First-principles data

1. Se2 Ti1, 2D sheet, +1% biaxial strain in its plane: DFT-PBE DOS near EF (about ±0.2 eV) 0.249 states/eV per atom, strain energy 0.775 meV atom⁻¹, avg. in-plane σ2D (tension > 0) 0.729 N/m
2. orthorhombic Ge1 Si1 Ti2 (space group No. 47), +0.8% uniaxial strain along [100]: DFT-PBEsol DOS near EF (about ±0.2 eV) 0.583 states/eV per atom, strain energy 0.309 meV atom⁻¹, uniaxial stress (tension positive) 0.855 GPa
3. cubic Cu1 Ga1 Ni1 Pd1 (space group No. 216), at 2.5 GPa: optB88-vdW DOS near EF (about ±0.2 eV) 0.525 states/eV per atom, mean Fermi speed 5.757 10⁵ m/s
4. C16 Zr2Ni (space group I4/mcm), +1.6% biaxial strain in the (001) plane, other dimensions held: TPSS DOS near EF (about ±0.2 eV) 1.145 states/eV per atom